Computed values

TASK run on AuRhTa12Sb2 [No. 25] finished: density of states within about 0.4 eV of the Fermi level = 0.689 states/eV per atom
LDA run on ordered MgZr0.5Ti0.5 [No. 99], (110) facet, film 4.2 angstroms in thickness (remark: doubtful: it includes the strain energy of another functional's geometry) finished: surface energy = 1.31 J/m²
HSEsol run on Al2Ag2Ba [No. 129], (100) facet, film 9.2 angstroms in thickness finished: density of states within about 0.2 eV of the Fermi level = 0.522 states/eV per atom
SevenNet-l3i5 (machine-learned potential) run on Zn4CoHf5 [No. 123], (110) facet, film 6.8 angstroms in thickness finished: surface energy = 1.28 J/m²
HSE06 run on BiSn3Rh4Sr2 [No. 115], neutral tin monovacancy (5-fold site), periodic cell with 30 atoms finished: density of states within about 0.4 eV of the Fermi level = 0.406 states/eV per atom
r²SCAN run on TlHgKTe [No. 216], (110) facet, film 11.3 angstroms in thickness (remark: doubtful: the cells may differ in a second way, such as a distortion that only some of them made, so their differences needn't come from the stated change) finished: electron affinity = 2.48 eV
r²SCAN+D3(BJ) run on InTi3 [No. 225], neutral titanium antisite on the indium site, periodic cell with 32 atoms (remark: doubtful: the run may have ended in a false, metastable or unconverged electronic or spin state) finished: density of states within about 0.4 eV of the Fermi level = 0.959 states/eV per atom, spin polarisation near the Fermi level = -17.48 %, net spin moment of the cell = 26.9 μB, largest spin moment on one atom = 1.659 μB
PBEsol run on Heusler AlCo2Zr, (110) facet, film 6.4 angstroms in thickness finished: work function = 4.25 eV
HSE06 run on Al6InP7 [No. 119] finished: calculated widest gap near the Fermi level = 2.155 eV, calculated gap between filled and empty levels = 2.155 eV
r²SCAN run on Rh8Ti [No. 139] finished: volume = 13.9 Å³ per atom
mBJ run on AgAlSiO4 [I-4], B substituting for Si, 1 in 5 finished: calculated widest gap near the Fermi level = 3.784 eV, calculated gap between filled and empty levels = 0.094 eV
HSE06 run on Fe3Co2Ni [P4mm], (110) surface, 6.9 Å film finished: calculated band gap = 0.00 eV
r²SCAN run on InNiZrSe3 [No. 63], substitutional manganese on the nickel site, substitution level 1/6 (remark: doubtful) finished: spin polarisation near the Fermi level = 12.05 %, net spin moment of the cell = 5.041 μB, largest spin moment on one atom = 4.076 μB
PBEsol run on Sb2STe2, neutral sulfur monovacancy (6-fold site) in a sheet, periodic cell with 40 atoms (remark: doubtful) finished: electron affinity = 4.53 eV
r²SCAN run on Ag3Au12Mn [No. 123] finished: spin polarisation near the Fermi level = -7.21 %, largest spin moment on one atom = 4.460 μB
HSE06 run on Hf2ZrMo3N6 [P-62m], (10-10) surface, 4.4 Å film (remark: doubtful: it includes the strain energy of another functional's geometry) finished: surface energy = 2.56 J/m²
r²SCAN+rVV10 run on BaTiBi3 [P63/mmc], Sr substituting for Ba, 1 in 6 finished: density of states within about 0.4 eV of the Fermi level = 0.585 states/eV per atom
HSE06 run on SrGa2O4 [Ama2] finished: lattice constant a = 8.627 Å, lattice constant b = 8.968 Å, lattice constant c = 5.342 Å
HSE06+D3(BJ) run on VTe2H [No. 160], neutral hydrogen monovacancy, periodic cell with 28 atoms finished: calculated widest gap near the Fermi level = 0.715 eV, calculated gap between filled and empty levels = 0.715 eV, net spin moment of the cell = 1 μB, largest spin moment on one atom = 0.553 μB
HISS run on AgRbS3 [No. 15], (001) facet, film 7.0 angstroms in thickness finished: calculated smallest direct gap = 3.216 eV
r²SCAN run on IrZr2P [No. 11] finished: density of states within about 0.2 eV of the Fermi level = 0.635 states/eV per atom
r²SCAN run on reidite (ZrSiO4) [I41/a], Re substituting for Zr, 1 in 8 finished: net spin moment of the cell = 1 μB, largest spin moment on one atom = 0.635 μB
r²SCAN+rVV10 run on Sc2Pt3Al [R-3m], neutral Sc-on-Al antisite, 24-atom cell, from the pure elements finished: formation energy = 0.75 eV
r²SCAN run on Sr3NaSb2H [No. 71], (100) facet, film 7.1 angstroms in thickness finished: distance between the film's outermost nuclei = 5.940 Å, shortest distance between two atoms = 2.320 Å
HSE06 run on LaSrSi4 [No. 119], (100) facet, film 4.4 angstroms in thickness finished: work function = 3.06 eV
MACE-MPA-0 (machine-learned potential) run on SnHf2GeO8 [No. 12], neutral hafnium monovacancy, pure-element reservoirs, 36-atom supercell finished: formation energy = 16.05 eV
HSEsol run on MgC2 (magnesium dicarbide), (110) thin film, roughly 14 Å in thickness, outermost C sites occupied by Ge finished: calculated smallest direct gap = 2.816 eV
MS-B86bl run on Zn2IrSr [No. 166] finished: density of states within about 0.2 eV of the Fermi level = 0.566 states/eV per atom, mean Fermi velocity = 4.261 10⁵ m/s
r²SCAN run on MgAg8Sn2 [C2/m], (110) surface, 3.9 Å film finished: work function = 4.44 eV
HSE06 run on AgPt5Mg6, (001) thin film, ~14 Å thick ({101} of the parent tetragonal lattice), outermost Mg replaced by In finished: density of states within about 0.2 eV of the Fermi level = 0.238 states/eV per atom
mBJ run on CuAg2PSe4 [No. 5] finished: calculated band gap = 1.05 eV
HSE06 run on AlSb [Cm], (010) surface, 6.4 Å film finished: calculated band gap = 0.00 eV [expt.: bulk AlSb (phase not stated): band gap = 1.6 eV (indirect, conduction minimum at X)]